Calculated properties

At the r²SCAN level, Hf$_3$Ni$_7$As$_4$ (C2/m, no. 12) shows a volume of 13.7 Å³/atom.

At the r²SCAN level, Ba$_3$Ag$_2$Ga$_4$ (C2/m, no. 12) shows a nearest neighbours (Ga–Ga) of 2.47 Å, a nearest neighbours (Ag–Ga) of 2.67 Å and a nearest neighbours (Ba–Ag) of 3.51 Å.